Computed values

Q: What does r²SCAN on HSE06 geometries give for N on P's site next to a vacancy of Ga in zinc-blende GaP (F-43m) (charge -1, spin 1, about C3v symmetry, nucleus: P with 3 Ga at 2.34 to 2.36 Å, with the most spin, mean of 3 alike) (remark: the isotropic part lacks core polarization)?
A: The A_iso(³¹P) is 270 MHz and the ³¹P dipolar HFC A_dip (A∥ = A_iso + 2A_dip) is 71.8 MHz.